Calculated properties

transition-state theory with Eckart tunneling on PBE0-D3(BJ)//ωB97X-D3(BJ) run on ligand-exchange reaction MoCl5 + Al(N(CH3)2)3 → Mo(N(CH3)2)Cl4 + Al(N(CH3)2)2Cl in the gas phase (remark: not checked against measurements; in ωB97M-V at 300 °C it's limited by collisions, so only an upper bound; overstated, as the saddle lies below the reactants) finished: log10 of the bimolecular rate constant in cm³/(molecule·s) at 100 °C (high-pressure limit) = -9.7, log10 of the bimolecular rate constant in cm³/(molecule·s) at 200 °C (high-pressure limit) = -9.6, log10 of the bimolecular rate constant in cm³/(molecule·s) at 300 °C (high-pressure limit) = -9.6, log10 of the bimolecular rate constant in cm³/(molecule·s) at 400 °C (high-pressure limit) = -9.5
transition-state theory with Eckart tunneling on ωB97M-V//ωB97X-D3(BJ) run on vapor-phase ligand metathesis of SiBr4 with In(CH3)3 giving SiBr3CH3 and In(CH3)2Br (remark: not checked against measurements) finished: log10 of the bimolecular rate constant in cm³/(molecule·s) at 100 °C (high-pressure limit) = -29.3, log10 of the bimolecular rate constant in cm³/(molecule·s) at 200 °C (high-pressure limit) = -26.4, log10 of the bimolecular rate constant in cm³/(molecule·s) at 300 °C (high-pressure limit) = -24.5, log10 of the bimolecular rate constant in cm³/(molecule·s) at 400 °C (high-pressure limit) = -23.1
transition-state theory with Eckart tunneling on PW6B95-D3(BJ)//ωB97X-D3(BJ) run on gas-phase protolysis Ti(CH3)2Cp2 + HCOOH → Ti(HCOO)(CH3)2Cp + CpH (remark: the same calculation in ωB97M-V missed its lab check on rates; part of the path wasn't followed, so the barrier may be higher) finished: log10 of the bimolecular rate constant in cm³/(molecule·s) at 100 °C (high-pressure limit) = -28.9, log10 of the bimolecular rate constant in cm³/(molecule·s) at 200 °C (high-pressure limit) = -26.0, log10 of the bimolecular rate constant in cm³/(molecule·s) at 300 °C (high-pressure limit) = -24.0, log10 of the bimolecular rate constant in cm³/(molecule·s) at 400 °C (high-pressure limit) = -22.5
transition-state theory with Eckart tunneling on ωB97M-V//ωB97X-D3(BJ) run on gas-phase reaction TiCl4 + CH3SH → Ti(CH3S)Cl3 + HCl (remark: this method missed its lab check on rates) finished: log10 of the bimolecular rate constant in cm³/(molecule·s) at 100 °C (high-pressure limit) = -25.1, log10 of the bimolecular rate constant in cm³/(molecule·s) at 200 °C (high-pressure limit) = -22.7, log10 of the bimolecular rate constant in cm³/(molecule·s) at 300 °C (high-pressure limit) = -21.1, log10 of the bimolecular rate constant in cm³/(molecule·s) at 400 °C (high-pressure limit) = -19.9
transition-state theory with Eckart tunneling on ωB97M-V//ωB97X-D3(BJ) run on gas-phase silylation Hf(N(CH3)2)3Cp + Si2H6 → Hf(N(CH3)2)2(SiH3)Cp + SiH3N(CH3)2 (remark: not checked against measurements) finished: log10 of the bimolecular rate constant in cm³/(molecule·s) at 100 °C (high-pressure limit) = -28.7, log10 of the bimolecular rate constant in cm³/(molecule·s) at 200 °C (high-pressure limit) = -26.3, log10 of the bimolecular rate constant in cm³/(molecule·s) at 300 °C (high-pressure limit) = -24.7, log10 of the bimolecular rate constant in cm³/(molecule·s) at 400 °C (high-pressure limit) = -23.5
transition-state theory with Eckart tunneling on ωB97M-V//ωB97X-D3(BJ) run on gas-phase oxidative addition Mo(EtCp)2 + HCl → MoH(EtCp)2Cl (remark: this method missed its lab check on rates; needs a change of spin, so may be far slower; may be far slower at low pressure) finished: log10 of the HPL rate coefficient (cm³ molecule⁻¹ s⁻¹) on the triplet PES at 100 °C = -14.8, log10 of the HPL rate coefficient (cm³ molecule⁻¹ s⁻¹) on the triplet PES at 200 °C = -14.5, log10 of the HPL rate coefficient (cm³ molecule⁻¹ s⁻¹) on the triplet PES at 300 °C = -14.3, log10 of the HPL rate coefficient (cm³ molecule⁻¹ s⁻¹) on the triplet PES at 400 °C = -14.1
transition-state theory with Eckart tunneling on r2SCAN-D4//ωB97X-D3(BJ) run on In(CH2)(CH3)2 + HF abstraction channel of the gas-phase F + In(CH3)3 reaction (remark: in ωB97M-V at 300 °C it's limited by collisions, so only an upper bound; overstated, as the saddle lies below the reactants; the pair may be trapped as a complex) finished: log10 of the bimolecular rate constant in cm³/(molecule·s) at 100 °C (high-pressure limit) = -9.3, log10 of the bimolecular rate constant in cm³/(molecule·s) at 200 °C (high-pressure limit) = -9.2, log10 of the bimolecular rate constant in cm³/(molecule·s) at 300 °C (high-pressure limit) = -9.2, log10 of the bimolecular rate constant in cm³/(molecule·s) at 400 °C (high-pressure limit) = -9.1
transition-state theory with Eckart tunneling on ωB97M-V//ωB97X-D3(BJ) run on the gas-phase insertion MoH2(EtCp)2 + SiF2 → MoH(SiHF2)(EtCp)2 (remark: this method missed its lab check on rates; part of the path wasn't followed, so the barrier may be higher; may be far slower at low pressure) finished: log10 of the bimolecular rate constant in cm³/(molecule·s) at 100 °C (high-pressure limit) = -20.3, log10 of the bimolecular rate constant in cm³/(molecule·s) at 200 °C (high-pressure limit) = -19.2, log10 of the bimolecular rate constant in cm³/(molecule·s) at 300 °C (high-pressure limit) = -18.4, log10 of the bimolecular rate constant in cm³/(molecule·s) at 400 °C (high-pressure limit) = -17.9